Calculated properties

crystal  symmetry  case  method  remark  result
SnZrS₄  #10  -  LDA  -  volume 21.2 Å3/atom
Fe  -  (001) film, about 13 Å thick  PBEsol  -  WF 4.03 eV
lautite (CuAsS)  -  (010) surface, 5.7 Å slab  r²SCAN  -  conduction band minimum below the vacuum level 3.98 eV
ordered In₀.₈Al₀.₂P₀.₂As₀.₈  #8  neutral antisite Al on the In sublattice (site 2 of 4), supercell size: 30 atoms, reference: pure elements  LAK  doubtful: it includes the strain energy of another functional's geometry  formation energy -0.44 eV